With transition-state theory on rev-vdW-DF2//r²SCAN+rVV10, we obtain for trichloro(cyclopentadienyl)hafnium adsorbed on a full inhibitor layer of acetylacetone (enol) (bound by Hacac → C5H7O2* + ½ H2; 2.5 per nm²), less one molecule per cell, on Ru(0001) (clean surface) (supercell area of 1.57 nm²) (remark: not checked against measurements; with estimated vibrations) an Ea(molecular desorption, 250 °C) in the Arrhenius rate law of 1.03 eV, a log10(k_des/s⁻¹) for molecular desorption at 150 °C of 6.8, a log10(k_des/s⁻¹) for molecular desorption at 250 °C of 9.2 and a log10(k_des/s⁻¹) for molecular desorption at 350 °C of 10.8.
With transition-state theory on r²SCAN+rVV10, we obtain for tetraisopropoxohafnium adsorbed on a-Al2O3 (7.2 OH/nm²) (supercell area of 2.22 nm²) (remark: not checked against measurements; includes a surface proton's move; one patch of a glass that a learned potential made; the slab has a lower form) an Ea(molecular desorption, 250 °C) in the Arrhenius rate law of 2.69 eV, a log10 of the prefactor of molecular desorption in s⁻¹ at 250 °C of 22.8, a log10(k_des/s⁻¹) for molecular desorption at 150 °C of -9.3, a log10(k_des/s⁻¹) for molecular desorption at 250 °C of -3.1, a log10(k_des/s⁻¹) for molecular desorption at 350 °C of 1.0 and a log10(k_des/s⁻¹) for molecular desorption at 450 °C of 4.0.